intermetallic ZrNi2In5 (I4/mmm, No. 139) by DFT-r2SCAN -> volume-normalised absorption cross-section of a small spherical particle in water over 400–700 nm 11 μm²/μm³, volume-normalised absorption cross-section of a small spherical particle in water over 700–1350 nm 4.3 μm²/μm³
YAu4Sb (yttrium gold antimonide) (F-43m, No. 216) by DFT-r2SCAN -> lightness (L*) 83, CIELAB a* -2, CIE 1976 b* coordinate 4, chroma in the CIE L*a*b* colour space 4